{"compound": "SiCl2 adsorbed on bare NiSi(010), in the setting Pnma, whose b is the shortest axis", "system": "coverage 0.89 per nm², intact", "method": "vdW-DF2", "remark": "the thin slab distorts; the surface is metastable, as it has a lower form; at best metastable, as a reacted form is lower in r2SCAN+rVV10", "d(Si_ads–Si_surf), shortest [Å]": 2.38}
{"compound": "SiOCH(CH3)2 adsorbed on Si-terminated C49-TiSi2(021) (axes a < c < b)", "method": "rev-vdW-DF2", "shortest Si_ads–Si_surf distance [Å]": 2.49, "shortest Si–Ti bond length between adsorbate and surface [Å]": 2.69, "C–C bond distance in the adsorbate [Å]": 1.52, "d_C–O of the adsorbed species [Å]": 1.46, "d_O–Si of the adsorbed species [Å]": 1.65}
{"compound": "adsorbed SiCl on tetragonal MoSi2(112) (Si termination, 12.1 O/nm² preadsorbed)", "system": "surface cell area 1.24 nm²", "method": "rev-vdW-DF2", "remark": "the surface itself rearranges; the layer rearranges into a lower form than its reference; may include a further rebuilding of the surface", "shortest Si_ads–Si_surf distance [Å]": 2.39, "d_Si–Cl of the adsorbed species [Å]": 2.09}
{"compound": "SiBrI3 adspecies on the Si termination of Mo3Si(110)", "method": "rev-vdW-DF2", "shortest Si_ads–Si_surf distance [Å]": 2.49, "shortest I–Mo bond length between adsorbate and surface [Å]": 2.85, "d_Br–Si of the adsorbed species [Å]": 2.29, "max. Si-I bond length (adsorbate) [Å]": 2.77}
{"compound": "SiCl2F adsorbed on Si-terminated ZrSi2(021) (axes c < a < b)", "method": "rev-vdW-DF2", "shortest Si_ads–Si_surf distance [Å]": 2.31, "shortest Cl–Zr bond length between adsorbate and surface [Å]": 2.98, "d_F–Si of the adsorbed species [Å]": 1.60, "max. Si-Cl bond length (adsorbate) [Å]": 2.11}
{"compound": "cyclo[CH(SiH)CHCHCHCH] adsorbed on Si-terminated NbSi2(10-12)", "method": "rev-vdW-DF2", "shortest Si_ads–Si_surf distance [Å]": 2.47, "shortest Si–Nb bond length between adsorbate and surface [Å]": 2.58, "shortest H–Nb bond length between adsorbate and surface [Å]": 1.90, "shortest C–Si bond length between adsorbate and surface [Å]": 2.04, "d_Si–H of the adsorbed species [Å]": 1.76, "d_Si–C of the adsorbed species [Å]": 1.93}
{"compound": "Si-terminated PtSi(011) slab (axes b < a < c) carrying adsorbed SiH3SiH2SiH2", "method": "rev-vdW-DF2", "shortest Si_ads–Si_surf distance [Å]": 2.35, "max. Si-H bond length (adsorbate) [Å]": 1.50, "r_max(Si–Si), adsorbate-internal bonds [Å]": 2.36}
{"compound": "cyclic CH(SiI)CHCHCHCH adsorbed on Si-terminated NiSi2(111)", "method": "rev-vdW-DF2", "shortest Si_ads–Si_surf distance [Å]": 2.40, "shortest Si–Ni bond length between adsorbate and surface [Å]": 2.41, "shortest C–Si bond length between adsorbate and surface [Å]": 1.97, "d_I–Si of the adsorbed species [Å]": 2.55, "d_Si–C of the adsorbed species [Å]": 1.94, "r_max(C–C), adsorbate-internal bonds [Å]": 1.59}
{"compound": "incoming Si atom adsorbed on Mo(110) with 16.9 Si per nm² already on the surface", "system": "surface cell area 1.12 nm²", "method": "rev-vdW-DF2", "shortest Si_ads–Si_surf distance [Å]": 2.41}
{"compound": "SiClF2 adsorbed on the Si-terminated (112) surface of tetragonal WSi2", "method": "rev-vdW-DF2", "shortest Si_ads–Si_surf distance [Å]": 2.34, "d_F–Si of the adsorbed species [Å]": 1.60, "d_Si–Cl of the adsorbed species [Å]": 2.06}
{"compound": "SiH2/Si(100)-p(2×2), clean surface with buckled dimers", "system": "not dissociated, surface concentration 0.85E14 cm-2", "method": "r²SCAN+rVV10", "d(Si_ads–Si_surf), shortest [Å]": 2.32, "largest change in d(Si–H) from the free to the adsorbed molecule [Å]": -0.040}